optB88-vdW gives NbCoNiAl (space group F-43m) (+1% uniaxial strain along [111]) a total magnetic moment per atom of 0.21 μ_B/atom.